amorphous-phase In₂O₃, In atom (bonded to 5 O; 2.86 Å from the defect) at interstitial H (charge +1; as a hydroxyl; nearest metals In at 2.5 Å, In at 2.5 Å, In at 2.6 Å, In at 2.7 Å and In at 2.8 Å) / DFT (r2SCAN) (remark: not checked against measurements; a learned potential made the glass; without the cell's charged background, about 0.2 eV higher per unit of positive charge; with the core hole its sign may differ) / initial-state ΔBE(In 1s) vs. the In mean in the defect-free film: 0.35 eV / initial-state In 1s core-level shift (CLS) from the same atom's binding energy in the pristine structure: 0.07 eV
melt-quenched amorphous InGaZnO₄ (quench rate 3 K/ps), In atom (neighbours O at 2.08, 2.08, 2.10, 2.17 and 2.24 Å; nearest metal Zn at 2.89 Å), defect-free, melt-quenched sample 1 / DFT (r2SCAN) (remark: not checked against measurements; a learned potential made the glass) / initial-state ΔBE(In 1s) vs. the In mean in the defect-free film: 0.24 eV
In-Ga-Zn oxide (amorphous, 4:1:1 metal atomic ratio), In atom (bonded to 5 O; 3.72 Å from the defect) at an O vacancy holding one H (charge +1; as H on metal; the missing O was bonded to 4 In; nearest metals In at 2.0 Å, In at 2.3 Å, In at 2.6 Å, In at 2.6 Å and In at 3.5 Å) / DFT (r2SCAN) (remark: not checked against measurements; a learned potential made the glass; without the cell's charged background, about 0.2 eV higher per unit of positive charge; with the core hole its sign may differ) / initial-state ΔBE(In 1s) vs. the In mean in the defect-free film: 0.10 eV / initial-state In 1s core-level shift (CLS) from the same atom's binding energy in the pristine structure: 0.12 eV
amorphous In-Ga-Zn oxide (In:Ga:Zn = 10:1:1), In atom (with a share of the trapped electrons; neighbours O at 2.12, 2.19, 2.20, 2.23 and 2.29 Å; nearest metal Zn at 3.06 Å; 2.15 Å from the defect) at an O vacancy (charge 0; the missing O was bonded to 2 In and 1 Ga; nearest metals Ga at 1.8 Å, In at 2.1 Å, In at 2.6 Å, In at 3.1 Å and In at 3.2 Å) / DFT (r2SCAN) (remark: not checked against measurements; a learned potential made the glass; it may ionize in a larger cell; with the core hole its sign may differ) / initial-state ΔBE(In 1s) vs. the In mean in the defect-free film: 0.24 eV / initial-state In 1s core-level shift (CLS) from the same atom's binding energy in the pristine structure: 0.38 eV
amorphous In-Ga-O with In:Ga = 3:1, In atom (bonded to 6 O; 2.31 Å from the defect) at an O vacancy holding one H (charge +1; as H on metal; the missing O was bonded to 3 In and 1 Ga; nearest metals Ga at 1.8 Å, In at 2.3 Å, In at 2.4 Å, In at 2.8 Å and In at 3.7 Å) / DFT (r2SCAN) (remark: not checked against measurements; a learned potential made the glass; without the cell's charged background, about 0.2 eV higher per unit of positive charge; with the core hole its sign may differ) / initial-state ΔBE(In 1s) vs. the In mean in the defect-free film: 0.75 eV / initial-state In 1s core-level shift (CLS) from the same atom's binding energy in the pristine structure: 0.35 eV
amorphous In-Ga-O with In:Ga = 1:2, In atom (bonded to 5 O; 3.86 Å from the defect) at an O vacancy (charge 0; the missing O was bonded to 1 In and 2 Ga; nearest metals Ga at 1.6 Å, Ga at 1.8 Å, In at 2.2 Å, Ga at 3.2 Å and Ga at 3.5 Å) / DFT (r2SCAN) (remark: not checked against measurements; a learned potential made the glass; with the core hole its sign may differ) / initial-state ΔBE(In 1s) vs. the In mean in the defect-free film: -0.24 eV / initial-state In 1s core-level shift (CLS) from the same atom's binding energy in the pristine structure: 0.18 eV
In-Ga-Zn oxide (amorphous, 2:1:2 metal atomic ratio), In atom (bonded to 5 O; 2.65 Å from the defect) at interstitial H (charge +1; as a hydroxyl; nearest metals In at 2.5 Å, In at 2.7 Å, In at 2.8 Å, Zn at 2.8 Å and In at 2.9 Å) / DFT (r2SCAN) (remark: not checked against measurements; a learned potential made the glass; includes a lasting rearrangement of the glass; without the cell's charged background, about 0.2 eV higher per unit of positive charge; with the core hole its sign may differ) / initial-state ΔBE(In 1s) vs. the In mean in the defect-free film: 0.43 eV / initial-state In 1s core-level shift (CLS) from the same atom's binding energy in the pristine structure: 0.16 eV
In-Ga-Zn oxide (amorphous, 1:3:2 metal atomic ratio), In atom (bonded to 5 O and 1 H; to 6 O without the defect; 2.04 Å from the defect) at an O vacancy holding one H (charge +1; as H on metal; the missing O was bonded to 2 In and 1 Ga; nearest metals Ga at 1.8 Å, In at 2.1 Å, In at 2.2 Å, Ga at 3.1 Å and Ga at 3.2 Å) / DFT (r2SCAN) (remark: not checked against measurements; a learned potential made the glass; without the cell's charged background, about 0.2 eV higher per unit of positive charge; with the core hole its sign may differ) / initial-state ΔBE(In 1s) vs. the In mean in the defect-free film: 0.76 eV / initial-state In 1s core-level shift (CLS) from the same atom's binding energy in the pristine structure: 0.56 eV
In-Ga-Zn oxide (amorphous, 1:1:2 metal atomic ratio), In atom (bonded to 6 O; to 5 O without the defect; 3.14 Å from the defect) at interstitial H (charge -1; as a hydroxyl; nearest metals Ga at 2.3 Å, Zn at 2.4 Å, Zn at 2.5 Å, Ga at 2.6 Å and In at 2.8 Å) / DFT (r2SCAN) (remark: not checked against measurements; a learned potential made the glass; metals trap two of the electrons, and in HSE06 such forms are almost never as stable as charge +1; includes a lasting rearrangement of the glass; without the cell's charged background, about 0.2 eV higher per unit of positive charge; with the core hole its sign may differ) / initial-state ΔBE(In 1s) vs. the In mean in the defect-free film: -0.07 eV / initial-state In 1s core-level shift (CLS) from the same atom's binding energy in the pristine structure: -0.29 eV
amorphous In-Ga-O with In:Ga = 2:1, In atom (bonded to 6 O; to 7 O without the defect; 2.39 Å from the defect) at an O vacancy (charge +2; the missing O was bonded to 3 In and 1 Ga; nearest metals Ga at 2.1 Å, In at 2.4 Å, In at 2.6 Å, Ga at 3.2 Å and In at 3.3 Å) / DFT (r2SCAN) (remark: not checked against measurements; a learned potential made the glass; without the cell's charged background, about 0.2 eV higher per unit of positive charge; with the core hole its sign may differ) / initial-state ΔBE(In 1s) vs. the In mean in the defect-free film: 0.03 eV / initial-state In 1s core-level shift (CLS) from the same atom's binding energy in the pristine structure: 0.01 eV
amorphous In-Ga-Zn oxide (In:Ga:Zn = 3:1:2), In atom (bonded to 5 O; 3.78 Å from the defect) at an O vacancy (charge +2; the missing O was bonded to 3 In; nearest metals In at 2.1 Å, In at 2.2 Å, In at 2.6 Å, In at 2.7 Å and Zn at 3.6 Å) / DFT (r2SCAN) (remark: not checked against measurements; a learned potential made the glass; without the cell's charged background, about 0.2 eV higher per unit of positive charge; with the core hole its sign may differ) / initial-state ΔBE(In 1s) vs. the In mean in the defect-free film: -0.17 eV / initial-state In 1s core-level shift (CLS) from the same atom's binding energy in the pristine structure: 0.04 eV
In-Ga-Zn oxide (amorphous, 3:1:1 metal atomic ratio), In atom (bonded to 5 O; 3.81 Å from the defect) at an O vacancy (charge 0; the missing O was bonded to 2 In and 1 Zn; nearest metals In at 2.0 Å, Zn at 2.1 Å, In at 2.6 Å, In at 2.7 Å and Ga at 3.4 Å) / DFT (r2SCAN) (remark: not checked against measurements; a learned potential made the glass; it may ionize in a larger cell; with the core hole its sign may differ) / initial-state ΔBE(In 1s) vs. the In mean in the defect-free film: -0.16 eV / initial-state In 1s core-level shift (CLS) from the same atom's binding energy in the pristine structure: 0.00 eV
amorphous In-Zn-O with In:Zn = 2:1, In atom (neighbours O at 2.06, 2.15, 2.17, 2.37 and 2.44 Å; H at 1.81 Å; nearest metal Zn at 3.13 Å; 1.81 Å from the defect) at an O vacancy holding two H (charge 0; as two H on metals; the missing O was bonded to 4 In; nearest metals In at 2.1 Å, In at 2.2 Å, In at 2.7 Å, In at 3.0 Å and In at 3.5 Å) / DFT (r2SCAN) (remark: not checked against measurements; a learned potential made the glass; the structure isn't a minimum in HSE06; with the core hole its sign may differ) / initial-state ΔBE(In 1s) vs. the In mean in the defect-free film: -0.22 eV / initial-state In 1s core-level shift (CLS) from the same atom's binding energy in the pristine structure: 0.04 eV
amorphous In-Ga-O with In:Ga = 1:1, In atom (bonded to 5 O; 3.50 Å from the defect) at an O vacancy holding two H (charge +2; as one H on metal and a hydroxyl; the missing O was bonded to 1 In and 2 Ga; nearest metals Ga at 1.8 Å, Ga at 1.9 Å, In at 2.4 Å, Ga at 3.4 Å and In at 3.8 Å) / DFT (r2SCAN) (remark: not checked against measurements; a learned potential made the glass; without the cell's charged background, about 0.2 eV higher per unit of positive charge; with the core hole its sign may differ) / initial-state ΔBE(In 1s) vs. the In mean in the defect-free film: 0.54 eV / initial-state In 1s core-level shift (CLS) from the same atom's binding energy in the pristine structure: 0.29 eV
In-Ga-Zn oxide (amorphous, 2:1:1 metal atomic ratio), In atom (bonded to 6 O; to 5 O without the defect; 3.64 Å from the defect) at interstitial H (charge -1; as H on metal; nearest metals Ga at 1.6 Å, Zn at 2.4 Å, In at 2.7 Å, In at 3.3 Å and In at 3.3 Å) / DFT (r2SCAN) (remark: not checked against measurements; a learned potential made the glass; usually not the lowest form at this charge; without the cell's charged background, about 0.2 eV higher per unit of positive charge; with the core hole its sign may differ) / initial-state ΔBE(In 1s) vs. the In mean in the defect-free film: -0.20 eV / initial-state In 1s core-level shift (CLS) from the same atom's binding energy in the pristine structure: -0.33 eV
In-Ga-Zn oxide (amorphous, 5:1:3 metal atomic ratio), In atom (bonded to 7 O; to 6 O without the defect; 3.91 Å from the defect) at an O vacancy holding one H (charge -1; as H on metal; the missing O was bonded to 3 In and 1 Zn; nearest metals In at 1.7 Å, Zn at 2.1 Å, In at 2.5 Å, In at 2.6 Å and In at 3.4 Å) / DFT (r2SCAN) (remark: not checked against measurements; a learned potential made the glass; it may ionize in a larger cell; metals trap two of the electrons, and in HSE06 such forms are almost never as stable as charge +1; without the cell's charged background, about 0.2 eV higher per unit of positive charge; with the core hole its sign may differ) / initial-state ΔBE(In 1s) vs. the In mean in the defect-free film: 0.09 eV / initial-state In 1s core-level shift (CLS) from the same atom's binding energy in the pristine structure: 0.18 eV
In-Ga-Zn oxide (amorphous, 2:1:3 metal atomic ratio), In atom (bonded to 6 O; 2.62 Å from the defect) at interstitial H (charge -1; as a hydroxyl; nearest metals Zn at 2.4 Å, Zn at 2.5 Å, In at 2.6 Å, In at 2.6 Å and In at 2.7 Å) / DFT (r2SCAN) (remark: not checked against measurements; a learned potential made the glass; metals trap two of the electrons, and in HSE06 such forms are almost never as stable as charge +1; includes a lasting rearrangement of the glass; without the cell's charged background, about 0.2 eV higher per unit of positive charge; with the core hole its sign may differ) / initial-state ΔBE(In 1s) vs. the In mean in the defect-free film: 0.22 eV / initial-state In 1s core-level shift (CLS) from the same atom's binding energy in the pristine structure: -0.21 eV
amorphous In-Zn-O with In:Zn = 1:1, In atom (bonded to 5 O; 2.07 Å from the defect) at an O vacancy (charge +2; the missing O was bonded to 1 In and 3 Zn; nearest metals Zn at 1.9 Å, In at 2.1 Å, Zn at 2.2 Å, Zn at 3.1 Å and Zn at 3.2 Å) / DFT (r2SCAN) (remark: not checked against measurements; a learned potential made the glass; without the cell's charged background, about 0.2 eV higher per unit of positive charge; with the core hole its sign may differ) / initial-state ΔBE(In 1s) vs. the In mean in the defect-free film: 0.57 eV / initial-state In 1s core-level shift (CLS) from the same atom's binding energy in the pristine structure: 0.42 eV
In-Ga-Zn oxide (amorphous, 1:2:1 metal atomic ratio), In atom (bonded to 5 O; 2.91 Å from the defect) at interstitial H (charge +1; as a hydroxyl; nearest metals Ga at 2.5 Å, In at 2.7 Å, Zn at 2.7 Å, In at 2.9 Å and Ga at 2.9 Å) / DFT (r2SCAN) (remark: not checked against measurements; a learned potential made the glass; without the cell's charged background, about 0.2 eV higher per unit of positive charge; with the core hole its sign may differ) / initial-state ΔBE(In 1s) vs. the In mean in the defect-free film: 0.23 eV / initial-state In 1s core-level shift (CLS) from the same atom's binding energy in the pristine structure: 0.23 eV